With PBEsol on HSE06 geometries, we obtain for a silver dopant on a zinc site (AgZn) in wurtzite ZnO (P6$_{3}$mc) (charge 0, spin 1/2, about C3v symmetry, nucleus: Zn with 4 O at 1.96 to 2.00 Å, 3.26 Å from the atom with the most spin, mean of 3 alike) a ⁶⁷Zn quadrupolar coupling constant C$_{Q}$ of 7.47 MHz and an atomic spin population (Voronoi partitioning) of 0.006 electrons. Calculations on a lithium dopant on a zinc site (LiZn) in monoclinic InGaZnO$_{4}$ (P2/m) (Ga and Zn ordered in rows, charge 0, spin 1/2, about C1 symmetry, nucleus: Zn with 4 O at 1.97 to 2.03 Å, 2.03 Å from the atom with the most spin) with PBEsol on HSE06 geometries yield a ⁶⁷Zn quadrupolar coupling constant C$_{Q}$ of 9.59 MHz and an atomic spin population (Voronoi partitioning) of 0.013 electrons.